DFT results

Formula; Space group; Functional; Result; observed
WO3; I23; r²SCAN; "volumetric mass density 7.19 g/cm^3; formation energy ΔEcp relative to the most competing phases -47 meV per atom; cohesive energy 6.43 eV per atom"; WO3 (P21/c): density 7.16 g/cm³ (crystalline, approximate), cohesive energy 6.3217 eV per atom (standard enthalpy of atomisation at 298 K)
FeAl3N4; P63mc; PBEsol; "volumetric mass density 3.74 g/cm^3; formation energy ΔEcp relative to the most competing phases 201 meV per atom"; -
Mg2HfB6; P6/mmm; r²SCAN; "volumetric mass density 5.53 g/cm^3; formation energy ΔEcp relative to the most competing phases 22 meV per atom; cohesive energy 5.67 eV per atom; electronic DOS g(EF) 0.19 per eV per atom"; -
Mg3Rh4Al; R-3m; r²SCAN; "volumetric mass density 7.44 g/cm^3; formation energy ΔEcp relative to the most competing phases -1 meV per atom; cohesive energy 4.49 eV per atom; electronic DOS g(EF) 0.39 per eV per atom"; -
InO(NO3); I-4; r²SCAN+rVV10; "volumetric mass density 4.16 g/cm^3; formation energy ΔEcp relative to the most competing phases 47 meV per atom; cohesive energy 4.04 eV per atom"; -
AgZn7Al4; P-3m1; r²SCAN; "volumetric mass density 6.12 g/cm^3; formation energy ΔEcp relative to the most competing phases 31 meV per atom; cohesive energy 2.28 eV per atom; electronic DOS g(EF) 0.27 per eV per atom"; -
Pr2BC2; C2/m; r²SCAN; "volumetric mass density 6.32 g/cm^3; formation energy ΔEcp relative to the most competing phases -18 meV per atom; electronic DOS g(EF) 0.25 per eV per atom"; -
Cd3Sb2O8; P-1; r²SCAN; "volumetric mass density 6.97 g/cm^3; cohesive energy 3.83 eV per atom"; -
CsYMgS3; Cmcm; r²SCAN+rVV10; "volumetric mass density 3.39 g/cm^3; formation energy ΔEcp relative to the most competing phases 39 meV per atom; cohesive energy 4.67 eV per atom"; -
RbMn4O8; P21/m; r²SCAN; "volumetric mass density 5.06 g/cm^3; formation energy ΔEcp relative to the most competing phases 4 meV per atom; cohesive energy 4.88 eV per atom"; -
zinc silicon arsenide; R3m; r²SCAN+rVV10; "volumetric mass density 4.69 g/cm^3; formation energy ΔEcp relative to the most competing phases 110 meV per atom; cohesive energy 3.31 eV per atom; electronic DOS g(EF) 0.10 per eV per atom"; ZnSiAs2 (chalcopyrite, I-42d): density 4.7 g/cm³
Ba3ZnAl2Si3; P-62m; r²SCAN+rVV10; "volumetric mass density 4.17 g/cm^3; formation energy ΔEcp relative to the most competing phases -4 meV per atom; cohesive energy 3.85 eV per atom; electronic DOS g(EF) 0.42 per eV per atom"; -
Zn3BeAl8O16; P-4m2; r²SCAN; "volumetric mass density 4.41 g/cm^3; formation energy ΔEcp relative to the most competing phases 23 meV per atom; cohesive energy 5.89 eV per atom"; -
K3Ta2As; Cmcm; r²SCAN; "volumetric mass density 3.25 g/cm^3; formation energy ΔEcp relative to the most competing phases 54 meV per atom; cohesive energy 3.82 eV per atom; electronic DOS g(EF) 0.45 per eV per atom"; -
TiVO3; C2/m; r²SCAN+U; "volumetric mass density 4.47 g/cm^3; formation energy ΔEcp relative to the most competing phases 40 meV per atom"; -
Y3InTe6; R3; r²SCAN; "volumetric mass density 5.41 g/cm^3; formation energy ΔEcp relative to the most competing phases 92 meV per atom; cohesive energy 4.13 eV per atom"; -
Si3As4O12; R3c; r²SCAN+rVV10; "volumetric mass density 3.09 g/cm^3; formation energy ΔEcp relative to the most competing phases 102 meV per atom; cohesive energy 5.21 eV per atom"; -
Hg2Ga4GeSiP8; P-42m; HSE06; volumetric mass density 5.06 g/cm^3; -
Sr3Ag8TiNb3O13; P4/nmm; r²SCAN+rVV10; "volumetric mass density 6.92 g/cm^3; formation energy ΔEcp relative to the most competing phases 63 meV per atom; cohesive energy 5.57 eV per atom; electronic DOS g(EF) 0.12 per eV per atom"; -
Ti2Be2C3; R-3m; r²SCAN; "volumetric mass density 4.08 g/cm^3; formation energy ΔEcp relative to the most competing phases 8 meV per atom; cohesive energy 6.35 eV per atom; electronic DOS g(EF) 0.11 per eV per atom"; -
CsFeF6; R-3; r²SCAN+U; "volumetric mass density 3.77 g/cm^3; formation energy ΔEcp relative to the most competing phases -73 meV per atom"; -
PtAuTe4; P2/m; r²SCAN+rVV10; "volumetric mass density 9.70 g/cm^3; formation energy ΔEcp relative to the most competing phases 12 meV per atom; cohesive energy 3.56 eV per atom; electronic DOS g(EF) 0.44 per eV per atom"; -
B4O3N2; Cm; r²SCAN+rVV10; "volumetric mass density 2.36 g/cm^3; formation energy ΔEcp relative to the most competing phases 47 meV per atom; cohesive energy 6.83 eV per atom"; -
RaPo; Fm-3m; r²SCAN; "volumetric mass density 7.12 g/cm^3; formation energy ΔEcp relative to the most competing phases -270 meV per atom; cohesive energy 3.59 eV per atom"; -
TaNi2B2; I4/mmm; PBEsol; "volumetric mass density 11.18 g/cm^3; formation energy ΔEcp relative to the most competing phases 20 meV per atom; electronic DOS g(EF) 0.51 per eV per atom"; -
NaGaGeSe4; I-4; r²SCAN+rVV10; "volumetric mass density 4.31 g/cm^3; formation energy ΔEcp relative to the most competing phases 15 meV per atom; cohesive energy 3.42 eV per atom"; -
CdZnMo3O8; P63mc; r²SCAN+U; "volumetric mass density 6.46 g/cm^3; formation energy ΔEcp relative to the most competing phases 103 meV per atom"; -
FeCrO3; R-3; r²SCAN+U; "volumetric mass density 5.21 g/cm^3; formation energy ΔEcp relative to the most competing phases 5 meV per atom"; FeCrO3 (R-3c): density 5 g/cm³
K5InS4; Pbca; r²SCAN+rVV10; "volumetric mass density 2.21 g/cm^3; formation energy ΔEcp relative to the most competing phases 30 meV per atom; cohesive energy 3.20 eV per atom"; -
C8H10BN; P21; r²SCAN+D4; "volumetric mass density 1.14 g/cm^3; formation energy ΔEcp relative to the most competing phases 300 meV per atom"; -
Cs6Rb2HfSnO8; Pc; r²SCAN; "volumetric mass density 5.06 g/cm^3; formation energy ΔEcp relative to the most competing phases -4 meV per atom; cohesive energy 4.04 eV per atom"; -
ordered Ta0.25Nb0.75N; P-6m2; r²SCAN; "volumetric mass density 9.87 g/cm^3; formation energy ΔEcp relative to the most competing phases 9 meV per atom; cohesive energy 7.14 eV per atom; electronic DOS g(EF) 0.05 per eV per atom"; -